Formula  Symmetry  Case  Theory  Result
AlPSSe3  P1  Br substituting for S, 1 in 8  DFT-HSE06  cell parameter a 5.909 angstrom; length of lattice vector b 5.924 angstrom; lattice parameter c 6.191 angstrom; avg. dopant–NN distance (2 neighbors) 2.634 angstrom; relative change in mean atomic volume 1.756 %
orthorhombic Hf₂TiMoN₂  Amm2  -  DFT-r2SCAN  cell parameter a 3.159 angstrom; length of lattice vector b 7.483 angstrom; lattice parameter c 6.964 angstrom
tetragonal Sr₂RhPtN  P4/mmm  O replacing N, 16.7% O doping  DFT-r2SCAN  cell parameter a 5.320 angstrom; lattice parameter c 3.754 angstrom; avg. dopant–NN distance (2 neighbors) 1.990 angstrom; relative change in mean atomic volume -0.331 %
Ti₂GaC MAX phase  -  In replacing Ti, site fraction 1/16  DFT-r2SCAN  cell parameter a 3.082 angstrom; lattice parameter c 13.42 angstrom; avg. dopant–NN distance (3 neighbors) 2.398 angstrom; relative change in mean atomic volume 1.362 %
CdZn2O3  Pm  Al substituting for Zn (site 2 of 4), 1 in 8  DFT-r2SCAN  cell parameter a 5.850 angstrom; length of lattice vector b 3.289 angstrom; lattice parameter c 8.147 angstrom; avg. dopant–NN distance (4 neighbors) 1.792 angstrom; relative change in mean atomic volume -0.568 %
trigonal CaPdSn  P31m  Cu replacing Pd (next to 6 Ca and 3 Sn), site fraction 1/9  DFT-r2SCAN  cell parameter a 7.403 angstrom; lattice parameter c 4.227 angstrom; avg. dopant–NN distance (9 neighbors) 2.994 angstrom; relative change in mean atomic volume -0.183 %
rhombohedral IrCo₄Ni₂  R3m  -  DFT-r2SCAN  cell parameter a 2.549 angstrom; lattice parameter c 42.70 angstrom; ρ_calc 11.31 g/cc; mean nearest-neighbour distance 2.472 angstrom; minimum atomic pair distance r_min 2.446 angstrom
trigonal SrFeCr₂O₈  P3̄  -  DFT-r2SCAN  cell parameter a 5.404 angstrom; lattice parameter c 6.754 angstrom